Computed values

Within PW91, TiNbC2 (space group P63mc) is found to have a density of states within about 0.2 eV of the Fermi energy of 0.463 states/eV per atom. TaW2 (space group Fmmm) was studied in PBEsol, where its density of states within about 0.2 eV of the Fermi energy equals 0.437 states/eV per atom and its average band velocity magnitude at EF equals 7.795 10⁵ m/s. Within LDA, MoReS4 (space group P-6m2) is found to have a density of states within about 0.2 eV of the Fermi energy of 0.565 states/eV per atom. RuCoSi4 (space group R-3m) (at 8 GPa) was studied in revTPSS, where its density of states within about 0.2 eV of the Fermi energy equals 0.346 states/eV per atom. Within r²SCAN, Na2InPb (space group F-43m) is found to have a density of states within about 0.2 eV of the Fermi energy of 0.602 states/eV per atom and an average band velocity magnitude at EF of 6.338 10⁵ m/s. PtCoB2 (space group I-4m2) (+1% biaxial strain in the (001) plane) was studied in LDA, where its density of states within about 0.2 eV of the Fermi energy equals 0.266 states/eV per atom. PdSi (space group P213) was studied in PBEsol, where its density of states within about 0.2 eV of the Fermi energy equals 0.321 states/eV per atom. L21 ZrCo2Sn was studied in LDA (remark: doubtful: the smearing may have much effect on the result), where its density of states within about 0.2 eV of the Fermi energy equals 0.839 states/eV per atom, its average band velocity magnitude at EF equals 2.150 10⁵ m/s, its spin polarization P close to the Fermi level equals -22.74 % and its largest atomic spin magnetic moment equals 0.828 μB. Within PBEsol, a two-dimensional crystal of NbMoS3Se (in-plane εxx = εyy = +0.5%) is found to have a density of states within about 0.2 eV of the Fermi energy of 0.557 states/eV per atom, an E_strain of 0.552 meV atom⁻¹ and an avg. in-plane σ2D (tension > 0) of 0.715 N/m. In2AlN2As (space group Imm2) was studied in PBE, where its density of states within about 0.2 eV of the Fermi energy equals 0.034 states/eV per atom. Within PBE, CdTiSb2 (space group P3m1) (remark: doubtful) is found to have a density of states within about 0.2 eV of the Fermi energy of 0.400 states/eV per atom. InCu3O2 (space group R-3m) was studied in PBE+U, where its density of states within about 0.2 eV of the Fermi energy equals 0.069 states/eV per atom. layered perovskite Sr2VO4 (-0.75% isotropic strain within the (110) plane) was studied in SCAN, where its density of states within about 0.2 eV of the Fermi energy equals 0.286 states/eV per atom, its spin polarization P close to the Fermi level equals 96.74 % and its largest atomic spin magnetic moment equals 0.986 μB. Within r²SCAN, AgCu2Al (space group R-3m) (at 4 GPa) is found to have a density of states within about 0.2 eV of the Fermi energy of 0.260 states/eV per atom. Within PBE+D3, NaCl-type LaS is found to have a density of states within about 0.2 eV of the Fermi energy of 0.475 states/eV per atom and an average band velocity magnitude at EF of 8.519 10⁵ m/s. RuGa (space group Pnma) was studied in r²SCAN, where its density of states within about 0.2 eV of the Fermi energy equals 0.953 states/eV per atom. Within revTPSS, CrWN2 (space group P-3m1) (uniaxial [0001] strain of -1%) (remark: doubtful) is found to have a density of states within about 0.2 eV of the Fermi energy of 0.641 states/eV per atom and an average band velocity magnitude at EF of 4.523 10⁵ m/s. HfRuTiN3 (space group Imm2) (using the HfZrTiN3 cell parameters) was studied in PBEsol, where its density of states within about 0.2 eV of the Fermi energy equals 0.309 states/eV per atom. VWC2 (space group Pmm2) (using the TaWC2 cell parameters) was studied in WC, where its density of states within about 0.2 eV of the Fermi energy equals 0.859 states/eV per atom and its average band velocity magnitude at EF equals 2.587 10⁵ m/s. Within PBE, InVC2 (space group P3m1) (+2% uniaxial strain along [0001]) (remark: doubtful) is found to have a density of states within about 0.2 eV of the Fermi energy of 0.367 states/eV per atom. WTiS2Se2 (space group P-6m2) was studied in LDA, where its density of states within about 0.2 eV of the Fermi energy equals 0.239 states/eV per atom. Within PBEsol, TiNbCN (space group R3m) (+2.25% shear strain between [1-100] and [0001]) is found to have a density of states within about 0.2 eV of the Fermi energy of 0.352 states/eV per atom. FeCoPtNi (space group Pmmm) was studied in TPSS, where its density of states within about 0.2 eV of the Fermi energy equals 0.565 states/eV per atom, its spin polarization P close to the Fermi level equals -41.16 % and its largest atomic spin magnetic moment equals 3.024 μB. In2BSb3 (space group Imm2) (uniaxial [001] strain of +2.4%) was studied in PBE, where its density of states within about 0.2 eV of the Fermi energy equals 0.073 states/eV per atom.